Calculations on Ta12CrAl5C6 (P-62m) with DFT-PBEsol yield a calculated band gap of 0.00 eV.